* HfTaC2 (R-3m): r²SCAN enthalpy of formation -0.93 eV per atom
* layered LiNbO₂: HSE net magnetization 0.00 Bohr magnetons per atom
* CaCu3Ru4O12 (Im-3): derived from VASP (r²SCAN) and from the RPA on formation and cohesion (on r²SCAN's orbitals) random-phase approximation energy of formation relative to the DFT value 0.13 eV per atom
* Sc₂FeRu₂Rh₃B₂ (Pbam), (101)-oriented surface: r²SCAN work function 3.73 eV
* Sr2ZnMoO6 (I4/m): r²SCAN enthalpy of formation -2.59 eV per atom
* InSb₃Se₆ (P2₁/m): r²SCAN+rVV10 enthalpy of formation -0.38 eV per atom
* Sr₂(CN₂)Cl₂ (C2/m): r²SCAN+rVV10 D_calc 3.26 g cm⁻³, E_hull (compound itself excluded from the hull) -38 meV/atom, cohesion energy 5.28 eV per atom
* post-perovskite CaIrO₃, (010)-oriented surface: r²SCAN surface energy σ 1.60 J m⁻²